DFT (PBEsol) run on interstitial S at the asymmetric 52.2° grain boundary (3 -4 0)/(2 -11 10) (Σ75) in bcc Mo, site ranked 85 of 93 from the most stable by a learned potential, 0.67 solute atoms per nm² (remark: not checked against measurements; the solute changed the boundary's structure) finished: segregation energy from its most stable site in bulk Mo (negative if bound) = 0.55 eV